{"compound": "tetragonal silver copper tantalum selenide (AgCu₂TaSe₄)", "space_group": "P-42m", "system": "selenium vacancy, optimal growth conditions for forming the defect", "method": "r²SCAN+rVV10 with HSE06 band edges", "midgap formation energy [eV]": 3.00}
{"compound": "orthorhombic calcium thiogallate", "space_group": "Fddd", "system": "interstitial sulfur, optimal growth conditions for forming the defect", "method": "r²SCAN with HSE06 band edges", "midgap formation energy [eV]": 1.09}
{"compound": "cristobalite-like germanium diselenide", "space_group": "I-42d", "system": "oxygen substituting for selenium, optimal growth conditions for forming the defect", "method": "r²SCAN+rVV10 with HSE06 band edges", "midgap formation energy [eV]": 0.71}
{"compound": "tetragonal Ca₂Ge₇O₁₆", "space_group": "P-4b2", "system": "oxygen vacancy, 8i site at (0.0, 0.38, 0.25), under the growth conditions most favorable for the defect", "method": "r²SCAN with HSE06 band edges", "remark": "further charges may be stable", "midgap formation energy [eV]": 0.69}
{"compound": "monoclinic arsenic triselenide", "space_group": "C2/m", "system": "selenium-on-arsenic antisite, 4i site at (0.12, 0, 0.43), under the growth conditions most favorable for the defect", "method": "r²SCAN+rVV10 with HSE06 band edges", "midgap formation energy [eV]": 0.76}
{"compound": "Mg2ZnO3", "space_group": "P-3m1", "system": "interstitial H, in the growth that favours it most", "method": "r²SCAN with HSE06 band edges", "midgap formation energy [eV]": 1.59}
{"compound": "brownmillerite dicalcium aluminate", "system": "aluminum-on-calcium antisite, optimal growth conditions for forming the defect", "method": "r²SCAN with HSE06 band edges", "midgap formation energy [eV]": 1.07}
{"compound": "rhombohedral PZT 50/50", "space_group": "R3m", "system": "nickel at an interstitial site, optimal growth conditions for forming the defect", "method": "r²SCAN with HSE06 band edges", "remark": "further charges may be stable", "midgap formation energy [eV]": 0.99}
{"compound": "trigonal calcium copper zinc arsenide (Ca₃Cu₂Zn₂As₄)", "space_group": "P-3m1", "system": "lanthanum substituting for calcium, Wyckoff 1a (0, 0, 0), at the chemical potential limit that most favors the defect", "method": "r²SCAN with HSE06 band edges", "midgap formation energy [eV]": 0.90}
{"compound": "monoclinic Ag₂CdGeTe₂Se₂", "space_group": "C2", "system": "cadmium vacancy, optimal growth conditions for forming the defect", "method": "r²SCAN+rVV10 with HSE06 band edges", "midgap formation energy [eV]": 1.14}
{"compound": "orthorhombic yttrium orthoaluminate", "space_group": "Pnma", "system": "aluminum-on-yttrium antisite, optimal growth conditions for forming the defect", "method": "r²SCAN with HSE06 band edges", "midgap formation energy [eV]": 2.46}
{"compound": "tetragonal silver bismuth chromium oxide (AgBiCr₂O₈)", "space_group": "I-4", "system": "lead substituting for bismuth, host decomposition products as atomic reservoirs", "method": "r²SCAN with HSE06 band edges", "remark": "By its imaginary polar vibration the perfect crystal would distort at 0 K, and these numbers are for the undistorted form", "midgap formation energy [eV]": 0.69}
{"compound": "Ge4TeSe3", "space_group": "R3m", "system": "F on Te's site, in the growth that favours it most", "method": "r²SCAN+rVV10 with HSE06 band edges", "remark": "further charges may be stable", "midgap formation energy [eV]": 1.17}
{"compound": "AlSiO3", "space_group": "P-31m", "system": "Cl on O's site, in the growth that favours it most", "method": "r²SCAN with HSE06 band edges", "midgap formation energy [eV]": 2.48}
{"compound": "monoclinic barium magnesium disilicate", "space_group": "C2/c", "system": "magnesium-on-barium antisite, optimal growth conditions for forming the defect", "method": "r²SCAN with HSE06 band edges", "midgap formation energy [eV]": 1.89}
{"compound": "triclinic C₆H₆N₄O₃Pb", "space_group": "P-1", "system": "nitrogen vacancy, 2i, frac. coords. 0.32 0.63 0.91, atomic μ fixed by the host's decomposition phases", "method": "r²SCAN+rVV10 with HSE06 band edges", "remark": "further charges may be stable; Its formation energy is below zero at every Fermi level, so either the crystal takes up this defect in bulk, or a competing phase that would limit it isn't listed", "midgap formation energy [eV]": -1.34}
{"compound": "monoclinic Zn₂Si₂AsP₃", "space_group": "C2", "system": "lithium substituting for zinc, optimal growth conditions for forming the defect", "method": "r²SCAN with HSE06 band edges", "midgap formation energy [eV]": 0.45}
{"compound": "cubic scandium carbide (Sc₄C₃)", "space_group": "I-43d", "system": "carbon vacancy, optimal growth conditions for forming the defect", "method": "r²SCAN with HSE06 band edges", "remark": "further charges may be stable", "midgap formation energy [eV]": 1.36}
{"compound": "IrPTe", "space_group": "Pbca", "system": "N on P's site, in the growth that favours it most", "method": "r²SCAN with HSE06 band edges", "midgap formation energy [eV]": 3.33}
{"compound": "tetragonal Ta₂FePtSn₂ intermetallic", "space_group": "I-42d", "system": "germanium substituting for tin, optimal growth conditions for forming the defect", "method": "r²SCAN with HSE06 band edges", "midgap formation energy [eV]": 0.64}
{"compound": "rhombohedral gallium aluminum phosphide (GaAlP₂)", "space_group": "R3m", "system": "gallium vacancy, optimal growth conditions for forming the defect", "method": "r²SCAN with HSE06 band edges", "remark": "further charges may be stable", "midgap formation energy [eV]": 3.43}
{"compound": "tetragonal silver cadmium indium selenide (AgCd₂InSe₄)", "space_group": "I-42m", "system": "indium-on-cadmium antisite, optimal growth conditions for forming the defect", "method": "r²SCAN+rVV10 with HSE06 band edges", "midgap formation energy [eV]": -0.11}
{"compound": "rhombohedral Ba₂BiSbO₆", "space_group": "R-3", "system": "silicon substituting for antimony, optimal growth conditions for forming the defect", "method": "r²SCAN with HSE06 band edges", "midgap formation energy [eV]": 2.42}
{"compound": "Pr2(HPO3)3·H2O", "space_group": "P21/c", "system": "C on O's site, site 4e at 0.34 0.12 0.8, in equilibrium with the phases into which the crystal would decompose", "method": "r²SCAN with HSE06 band edges", "midgap formation energy [eV]": 4.19}
{"compound": "chalcopyrite MgSiP2", "space_group": "I-42d", "system": "O on P's site, in the growth that favours it most", "method": "r²SCAN with HSE06 band edges", "midgap formation energy [eV]": 2.20}
{"compound": "monoclinic Be₂Si₂As₃P", "space_group": "C2", "system": "aluminum substituting for beryllium, optimal growth conditions for forming the defect", "method": "r²SCAN with HSE06 band edges", "midgap formation energy [eV]": 0.47}
{"compound": "tetragonal Zr₂Pt₂GaBi intermetallic", "space_group": "I-42d", "system": "platinum vacancy, optimal growth conditions for forming the defect", "method": "r²SCAN with HSE06 band edges", "remark": "further charges may be stable", "midgap formation energy [eV]": 1.57}
{"compound": "rhombohedral silver copper oxide (AgCu₃O₂)", "space_group": "R-3m", "system": "copper vacancy, optimal growth conditions for forming the defect", "method": "r²SCAN with HSE06 band edges", "midgap formation energy [eV]": 0.95}
{"compound": "orthorhombic strontium hafnate", "space_group": "Pnma", "system": "chlorine substituting for oxygen, Wyckoff 4c, x = 0.48, y = 0.25, z = 0.57, in the chemical potential limit that most favors the defect", "method": "r²SCAN with HSE06 band edges", "midgap formation energy [eV]": 0.70}
{"compound": "tetragonal magnesium mercury cadmium telluride (MgHg₂CdTe₄)", "space_group": "I-42m", "system": "lithium substituting for magnesium, optimal growth conditions for forming the defect", "method": "r²SCAN+rVV10 with HSE06 band edges", "midgap formation energy [eV]": 0.29}
{"compound": "rutile GeO2", "space_group": "P42/mnm", "system": "C on O's site, in the growth that favours it most", "method": "r²SCAN with HSE06 band edges", "remark": "further charges may be stable", "midgap formation energy [eV]": 4.89}
{"compound": "BiAl2S4", "space_group": "P4/nnc", "system": "F on S's site, in the growth that favours it most", "method": "r²SCAN with HSE06 band edges", "midgap formation energy [eV]": 1.28}